With DFT (r2SCAN), we obtain for an O atom (bonded to 1 In and 2 Zn at 1.92 to 2.05 Å) in a-InGaZnO4 (low density, 4.75 g/cc) (no defects, quench #4) (remark: such values missed their lab check; a learned potential made the glass) a nuclear quadrupole coupling constant C_Q of ¹⁷O of 3.22 MHz and an asymmetry parameter η of the electric field gradient tensor of 0.88.